DFT results

According to LDA, the bismuth scandium aluminum oxide Bi2ScAlO6 (R3) (remark: doubtful: it includes the strain energy of another functional's geometry) has an energy of mixing from BiAlO3 and BiScO3 in the R3c structure of 3.384 meV/atom.